C₁₂H₈Cl₂N₂O₅ (P1̄) by r2SCAN+rVV10 => theoretical least direct gap 1.62 eV
CuMgIn2Te4 (I-42m) by r2SCAN+rVV10 => plasma frequency 2.77 eV, rms Fermi velocity 5.23 ×10⁵ m/s, resistivity times mean free path 34.7 ×10⁻¹⁶ Ω m², lowest plasma frequency 2.31 eV, highest plasma frequency 2.98 eV, resistivity times mean free path along best axis 31.0 ×10⁻¹⁶ Ω m²
CuF₅Zn (C2/c) by DFT (r2SCAN) => distance to the next valence band of its spin 0.25 eV
La2MnIr4Si3 (P-4m2) by DFT (r2SCAN) => theoretical band gap 0.00 eV
AuCs₂I₄ (P4/mmm) by r2SCAN+rVV10 => nearest neighbours (Au–I) 2.77 Å, nearest neighbours (Cs–I) 3.86 Å
HfPd₃Sb₄Sr₂ (P4̄m2) by DFT (r2SCAN) => permittivity at 633 nm (ε1) 4.0, permittivity at 633 nm (ε2) 12
K6RhF12 (P-1) by DFT (r2SCAN) => energy above hull 37 meV/atom, cohesive energy 3.50 eV/atom, density 2.67 g/cm³
Co₂GaLaN (Cmcm) by DFT (r2SCAN) => shear modulus 63.7 GPa, Young's modulus 163 GPa, Poisson ratio 0.28, density 7.57 g/cm³, hydrostatic bulk modulus 120 GPa, universal anisotropy index 0.32
PtSi₃Y₃ (C2/m) by DFT (r2SCAN) => energy of formation -1.06 eV/atom
FeGaIrTa (F4̄3m) by DFT (r2SCAN) => net moment 0.00 μB/atom
Pd₂Pt₂Ta₃ (Cmmm) by DFT (r2SCAN) => interband ε2 (3 eV) 15, interband ε2 (5 eV) 12
AlMn₂Zr₃ (P4/mmm) by DFT (r2SCAN) => net moment 0.00 μB/atom